Computed values

Calculations on ordered Mg0.5Zn0.5O (space group R-3m) with SevenNet-0 (machine-learned potential) yield a ΔE_f of -2.04 eV/atom.
With PBEsol, we obtain for zinc indate (space group Cmcm) a ΔE_f of -1.47 eV/atom.
With r2SCAN, we obtain for YPdGeSi (space group Cmcm) a ΔE_f of -0.83 eV/atom.
With SevenNet-l3i5+D3(BJ) (machine-learned potential), we obtain for LuScH2Br4 (space group P-6) a ΔE_f of -1.59 eV/atom.
Calculations on LaAg2Sn2 (space group I4/mmm) with SG4 yield a ΔE_f of -0.52 eV/atom.
Calculations on Mo4HfSiN2 (space group P-6m2) with LDA yield a ΔE_f of -0.35 eV/atom.
With revTPSS, we obtain for PdPtOCl2 (space group C2/c) (remark: doubtful: it includes the strain energy of another functional's geometry) a ΔE_f of -0.26 eV/atom.
Calculations on Ti3VSe8 (titanium vanadium selenide) (space group P-3m1) with MACE-MPA-0 (machine-learned potential) (remark: doubtful: it includes the strain energy of another functional's geometry) yield a ΔE_f of -0.99 eV/atom.
With PET-OMat-S (machine-learned potential), we obtain for Nb3C (niobium carbide) (space group Cmcm) a ΔE_f of -0.10 eV/atom.
Calculations on TiZr2S5Se (space group Cm) with PET-OMat-S+D3(BJ) (machine-learned potential) yield a ΔE_f of -1.52 eV/atom.
With r2SCAN, we obtain for the Mn-Fe-Pt compound Mn3FePt4 (space group P2/m) (remark: doubtful: it includes the strain energy of another functional's geometry) a ΔE_f of -0.54 eV/atom.
With WC, we obtain for MgCd2Sc6In3 (space group C2/m) (remark: doubtful: it includes the strain energy of another functional's geometry) a ΔE_f of -0.40 eV/atom.
With AM05, we obtain for MgAg2GeTe4 (space group P1) (remark: doubtful: it includes the strain energy of another functional's geometry) a ΔE_f of -0.17 eV/atom.
Calculations on the Sc-Zn compound ScZn5 (space group P6/mmm) with MACE-MPA-0 (machine-learned potential) yield a ΔE_f of -0.21 eV/atom.
With MS-PBEl, we obtain for the Cr-Mn-Ru compound Cr4Mn3Ru (space group Pmmm) a ΔE_f of 0.23 eV/atom.
Calculations on LaOs2Zn2C (lanthanum osmium zinc carbide) (space group P4/mmm) with vdW-DF-cx yield a ΔE_f of -0.20 eV/atom.